DFT results

## a free-standing (001) film of 6 cation layers cut from polar orthorhombic (Pca21) HfO2, polar axis c, 1×2 cell, with 2 × (OH⁻ added on the positive face and H⁺ added on the negative face) per 52 Å² cell
r²SCAN+rVV10 results
remark: not checked against measurements
γ_surf (mean of both faces, relative to the crystal and free H2O at 0 K): 1.5 J/m2
formation energy relative to monoclinic P21/c bulk and gas-phase H₂O at 0 K: 447.5 meV per cation
E(parent bulk) − E(monoclinic P21/c bulk): 44.8 meV per cation

## isolated slab with 5 metal-atom layers built from bulk P21/c ZrO₂ in the (-111) orientation, at +3% biaxial strain, bare
r²SCAN+rVV10 results
remark: not checked against measurements
γ_surf (mean of both faces, relative to the equally strained crystal): 1.5 J/m2
E − E_bulk(monoclinic P21/c, unstrained): 498.7 meV per cation
energy of the corresponding bulk at the same strain with respect to unstrained monoclinic (P21/c) bulk: 69.4 meV per cation
absolute vacuum-level difference between the two surfaces: 0.00 eV

## freestanding Hf₀.₅Zr₀.₅O₂ membrane with (100) faces and 8 cation layers, derived from the tetragonal P42/nmc polymorph, indexed on a 3.6 × 3.6 × 5.2 Å cell, Hf and Zr in alternate planes, with 3 × (O replaced by 2 F) on each face per 37 Å² cell
r²SCAN on r²SCAN+rVV10 geometries results
remark: not checked against measurements; it may have no barrier to the lower form; only metastable
γ_surf (mean of both faces, relative to the crystal and free HF and H2O at 0 K): -0.9 J/m2
relative energy ΔE with the bulk m-phase (P21/c) and isolated HF and H₂O at 0 K as reference states: -158.9 meV per cation
absolute vacuum-level difference between the two surfaces: 0.65 eV